When cubic CsSrBr3 [Pm-3m] is calculated with HSE06, the theoretical band gap E_g is 5.38 eV.